Relaxed structures from a DFT study of monolayer SnS2 on a polar monolayer of α-In2Se3-type In2Te3; 2×2 on √3×√3 cells, rotated by 30°, the polar layer strained to fit

They can include metastable forms, forms that only their symmetry keeps from distorting, and reference structures, such as a clean host or a free molecule. Many lattices were held, and may come from another functional.

A free-standing sheet (2 In and 3 Te atoms), relaxed in r2SCAN+rVV10:
5
Lattice="3.6552 -2.1103 0 3.6552 2.1103 0 0 0 22" pbc="T T F"
Te 0 0 7.264
In 2.437 0 8.682
Te 2.437 0 11.397
In 4.874 0 13.226
Te 0 0 14.735

A free-standing sheet (2 In and 3 Te atoms), relaxed in rev-vdW-DF2:
5
Lattice="3.6761 -2.1224 0 3.6761 2.1224 0 0 0 22" pbc="T T F"
Te 0 0 7.231
In 2.451 0 8.669
Te 2.451 0 11.413
In 4.901 0 13.241
Te 0 0 14.768

A free-standing sheet (6 In, 8 S, 4 Sn and 9 Te atoms), loosely relaxed in rev-vdW-DF2:
27
Lattice="6.3672 -3.6761 0 6.3672 3.6761 0 0 0 28" pbc="T T F"
Te 8.487 -2.449 7.022
Te 6.37 1.227 7.022
Te 10.612 1.222 7.022
In 0 0 8.462
In 4.245 0 8.456
In 8.49 0 8.464
Te 0 0 11.209
Te 4.245 0 11.196
Te 8.49 0 11.213
In 6.369 -1.226 13.036
In 10.612 -1.223 13.036
In 8.488 2.45 13.036
Te 4.247 -2.438 14.567
Te 2.133 1.217 14.567
Te 6.355 1.22 14.567
S 7.405 -1.828 17.983
S 4.245 0 17.964
S 10.615 -0.025 17.983
S 7.448 1.853 17.983
Sn 3.189 -1.838 19.468
Sn 0 0 19.482
Sn 6.365 0.005 19.468
Sn 3.181 1.834 19.468
S 5.297 -1.838 20.96
S 2.127 0.008 20.96
S 8.49 0 20.953
S 5.31 1.83 20.96

A free-standing sheet (6 In, 8 S, 4 Sn and 9 Te atoms), loosely relaxed in rev-vdW-DF2:
27
Lattice="6.3672 -3.6761 0 6.3672 3.6761 0 0 0 28" pbc="T T F"
Te 0 0 6.988
Te 4.245 0 7.007
Te 8.49 0 6.987
In 6.374 -1.229 8.433
In 10.612 -1.217 8.433
In 8.483 2.447 8.433
Te 2.13 -1.221 11.178
Te 6.359 -1.221 11.178
Te 4.245 2.442 11.178
In 8.472 -2.441 13.008
In 6.385 1.236 13.008
In 10.612 1.205 13.008
Te 4.245 0 14.494
Te 0 0 14.561
Te 8.49 0 14.563
S 7.432 -1.833 17.98
S 4.245 0 18.013
S 10.605 0.001 17.98
S 7.431 1.832 17.98
Sn 9.549 -1.835 19.487
Sn 0 0 19.463
Sn 6.37 0 19.487
Sn 9.549 1.835 19.487
S 5.311 -1.845 20.965
S 2.114 0 20.965
S 8.49 0 20.974
S 5.31 1.845 20.965

A free-standing sheet (6 In, 8 S, 4 Sn and 9 Te atoms), relaxed in r2SCAN+rVV10:
27
Lattice="6.3309 -3.6552 0 6.3309 3.6552 0 0 0 28" pbc="T T F"
Te 2.112 -1.218 7.013
Te 6.33 -1.218 7.013
Te 4.221 2.435 7.013
In 8.439 -2.436 8.431
In 6.333 1.219 8.431
In 10.552 1.216 8.431
Te 8.429 -2.43 11.147
Te 6.343 1.226 11.147
Te 10.552 1.204 11.147
In 4.221 0 12.928
In 0 0 13.001
In 8.441 0 12.999
Te 2.133 -1.205 14.487
Te 6.308 -1.205 14.487
Te 4.221 2.41 14.487
S 7.401 -1.839 18.048
S 4.221 0 18.036
S 10.554 0.018 18.048
S 7.369 1.821 18.048
Sn 3.164 -1.826 19.513
Sn 0 0 19.522
Sn 6.33 -0.002 19.513
Sn 3.168 1.828 19.513
S 5.28 -1.822 20.984
S 2.113 -0.007 20.984
S 8.441 0 20.98
S 5.269 1.829 20.984

A free-standing sheet (6 In, 8 S, 4 Sn and 9 Te atoms), loosely relaxed in rev-vdW-DF2:
27
Lattice="6.3672 -3.6761 0 6.3672 3.6761 0 0 0 28" pbc="T T F"
Te 2.124 -1.224 6.998
Te 6.365 -1.224 6.998
Te 4.245 2.448 6.998
In 0 0 8.536
In 4.245 0 8.541
In 8.49 0 8.535
Te 8.487 -2.449 10.362
Te 6.37 1.227 10.362
Te 10.612 1.222 10.362
In 8.487 -2.448 13.12
In 6.371 1.227 13.12
In 10.611 1.222 13.12
Te 2.13 -1.22 14.549
Te 6.359 -1.221 14.549
Te 4.246 2.441 14.549
S 7.446 -1.851 18
S 4.245 0 17.98
S 10.615 0.021 18
S 7.409 1.829 18
Sn 3.18 -1.834 19.49
Sn 0 0 19.503
Sn 6.365 -0.005 19.49
Sn 3.189 1.839 19.49
S 5.306 -1.832 20.979
S 2.128 -0.003 20.979
S 8.49 0 20.972
S 5.301 1.835 20.979

A free-standing sheet (6 In, 8 S, 4 Sn and 9 Te atoms), loosely relaxed in rev-vdW-DF2:
27
Lattice="6.3672 -3.6761 0 6.3672 3.6761 0 0 0 28" pbc="T T F"
Te 0 0 6.969
Te 4.245 0 6.977
Te 8.49 0 6.969
In 8.488 -2.45 8.51
In 6.369 1.226 8.51
In 10.612 1.223 8.51
Te 6.371 -1.227 10.336
Te 10.612 -1.221 10.336
Te 8.486 2.449 10.336
In 6.384 -1.235 13.092
In 10.612 -1.206 13.092
In 8.473 2.441 13.092
Te 0 0 14.544
Te 4.245 0 14.477
Te 8.49 0 14.545
S 7.43 -1.835 17.995
S 4.245 0 18.028
S 10.609 0 17.995
S 7.43 1.835 17.995
Sn 9.549 -1.835 19.507
Sn 0 0 19.486
Sn 6.37 0 19.507
Sn 9.549 1.835 19.507
S 5.311 -1.847 20.983
S 2.112 0 20.983
S 8.49 0 20.992
S 5.311 1.847 20.983

A free-standing sheet (6 In, 8 S, 4 Sn and 9 Te atoms), relaxed in r2SCAN+rVV10:
27
Lattice="6.3309 -3.6552 0 6.3309 3.6552 0 0 0 28" pbc="T T F"
Te 8.44 -2.436 7
Te 6.332 1.219 7
Te 10.552 1.217 7
In 6.333 -1.219 8.517
In 10.551 -1.216 8.517
In 8.439 2.435 8.517
Te 4.221 0 10.324
Te 0 0 10.352
Te 8.441 0 10.352
In 4.221 0 13.042
In 0 0 13.078
In 8.441 0 13.078
Te 4.221 -2.418 14.477
Te 2.127 1.209 14.477
Te 6.314 1.209 14.477
S 4.221 0 18.042
S 7.372 -1.82 18.055
S 10.552 -0.016 18.055
S 7.4 1.836 18.055
Sn 3.169 -1.828 19.524
Sn 0 0 19.534
Sn 6.33 0.003 19.524
Sn 3.163 1.825 19.524
S 5.269 -1.825 20.993
S 2.116 0.004 20.993
S 8.441 0 20.99
S 5.277 1.821 20.993

A free-standing sheet (6 In, 8 S, 4 Sn and 9 Te atoms), relaxed in rev-vdW-DF2:
27
Lattice="6.3672 -3.6761 0 6.3672 3.6761 0 0 0 28" pbc="T T F"
Te 2.125 -1.224 7.027
Te 6.365 -1.224 7.027
Te 4.245 2.448 7.027
In 8.487 -2.449 8.465
In 6.37 1.227 8.465
In 10.612 1.222 8.465
Te 8.455 -2.432 11.21
Te 6.401 1.246 11.21
Te 10.613 1.186 11.21
In 4.245 0 12.921
In 0 0 13.101
In 8.49 0 13.098
Te 2.174 -1.195 14.569
Te 6.315 -1.196 14.569
Te 4.245 2.391 14.569
S 7.451 -1.854 17.977
S 4.245 0 17.964
S 10.615 0.027 17.977
S 7.403 1.827 17.977
Sn 3.181 -1.835 19.464
Sn 0 0 19.476
Sn 6.366 -0.003 19.464
Sn 3.187 1.839 19.464
S 5.314 -1.83 20.954
S 2.126 -0.011 20.954
S 8.49 0 20.95
S 5.295 1.841 20.954

A free-standing sheet (6 In, 8 S, 4 Sn and 9 Te atoms), relaxed in rev-vdW-DF2:
27
Lattice="6.3672 -3.6761 0 6.3672 3.6761 0 0 0 28" pbc="T T F"
Te 4.245 -2.451 7.005
Te 2.122 1.226 7.005
Te 6.368 1.226 7.005
In 6.371 -1.227 8.543
In 10.612 -1.222 8.543
In 8.486 2.449 8.543
Te 4.245 0 10.343
Te 0 0 10.38
Te 8.49 0 10.38
In 0 0 13.142
In 4.245 0 13.092
In 8.49 0 13.142
Te 4.245 -2.425 14.554
Te 2.145 1.212 14.554
Te 6.344 1.213 14.554
S 7.408 -1.829 17.992
S 4.245 0 17.976
S 10.615 -0.022 17.992
S 7.446 1.852 17.992
Sn 3.188 -1.839 19.483
Sn 0 0 19.496
Sn 6.366 0.005 19.483
Sn 3.18 1.835 19.483
S 5.3 -1.836 20.971
S 2.128 0.004 20.971
S 8.49 0 20.966
S 5.307 1.831 20.971

A free-standing sheet (2 In and 3 Te atoms), relaxed in optB86b-vdW:
5
Lattice="3.6694 -2.1185 0 3.6694 2.1185 0 0 0 22" pbc="T T F"
Te 0 0 7.232
In 2.446 0 8.672
Te 2.446 0 11.412
In 4.893 0 13.239
Te 0 0 14.767

A free-standing sheet (6 In, 8 S, 4 Sn and 9 Te atoms), relaxed in optB86b-vdW:
27
Lattice="6.3556 -3.6694 0 6.3556 3.6694 0 0 0 28" pbc="T T F"
Te 2.121 -1.222 7.025
Te 6.353 -1.222 7.025
Te 4.237 2.443 7.025
In 8.471 -2.444 8.465
In 6.359 1.225 8.465
In 10.592 1.22 8.465
Te 8.44 -2.427 11.206
Te 6.389 1.243 11.206
Te 10.593 1.184 11.206
In 4.237 0 12.917
In 0 0 13.095
In 8.474 0 13.092
Te 2.17 -1.193 14.564
Te 6.304 -1.194 14.564
Te 4.237 2.387 14.564
S 7.437 -1.851 17.978
S 4.237 0 17.965
S 10.595 0.027 17.978
S 7.39 1.824 17.978
Sn 3.175 -1.832 19.466
Sn 0 0 19.477
Sn 6.354 -0.003 19.466
Sn 3.181 1.835 19.466
S 5.304 -1.827 20.957
S 2.121 -0.01 20.957
S 8.474 0 20.953
S 5.286 1.837 20.957

A free-standing sheet (6 In, 8 S, 4 Sn and 9 Te atoms), relaxed in optB86b-vdW:
27
Lattice="6.3556 -3.6694 0 6.3556 3.6694 0 0 0 28" pbc="T T F"
Te 4.237 -2.447 7.005
Te 2.118 1.223 7.005
Te 6.356 1.224 7.005
In 6.359 -1.225 8.544
In 10.592 -1.219 8.544
In 8.471 2.444 8.544
Te 4.237 0 10.342
Te 0 0 10.379
Te 8.474 0 10.379
In 0 0 13.137
In 4.237 0 13.088
In 8.474 0 13.137
Te 4.237 -2.42 14.552
Te 2.141 1.21 14.552
Te 6.333 1.211 14.552
S 7.394 -1.826 17.99
S 4.237 0 17.974
S 10.595 -0.022 17.99
S 7.433 1.848 17.99
Sn 3.183 -1.836 19.482
Sn 0 0 19.494
Sn 6.354 0.005 19.482
Sn 3.174 1.831 19.482
S 5.29 -1.832 20.971
S 2.124 0.004 20.971
S 8.474 0 20.966
S 5.297 1.828 20.971
